a-InGaZnO4, O atom (bonded to 3 In and 1 Ga; 2.88 Å from the defect) at an O vacancy (charge +2; the missing O was bonded to 3 In and 1 Ga; nearest metals Ga at 2.2 Å, In at 2.2 Å, In at 2.3 Å, In at 2.6 Å and Ga at 3.4 Å); HSE06 on r2SCAN geometries (remark: such values missed their lab check; a learned potential made the glass); quadrupole coupling C_Q of ¹⁷O: 3.07 MHz